Computed values

With r2SCAN, we obtain for Nb<sub>3</sub>MoAl<sub>2</sub>C<sub>2</sub> (P3m1, trigonal) a C33 of 305.9 GPa, a C44 of 151.2 GPa, a Poisson's ratio (Hill) of 0.234, a longitudinal sound velocity v<sub>l</sub> (polycrystalline) of 7.276 km/s, a shear sound speed (polycrystalline) of 4.287 km/s and a θ<sub>D</sub>^el of 583.9 K. Calculations on NaBa<sub>2</sub>O<sub>6</sub>Br (Fm-3m, cubic) (using the NaBa<sub>2</sub>O<sub>6</sub>I cell parameters) with PBEsol (remark: without LO-TO splitting) yield an ω<sub>max</sub>(Γ) of 629 cm^-1. With MS-B86bl, we obtain for W3CrB4 (Imm2) (+1.5% uniaxial strain along [100]) an electronic DOS in a window of about ±0.2 eV centered on the Fermi energy of 0.404 states/eV per atom. Calculations on InAl<sub>3</sub>P<sub>4</sub> (Fmmm, orthorhombic) (using the InAl<sub>3</sub>As<sub>4</sub> cell parameters) with r²SCAN-L yield an electronic DOS in a window of about ±0.2 eV centered on the Fermi energy of 0.497 states/eV per atom.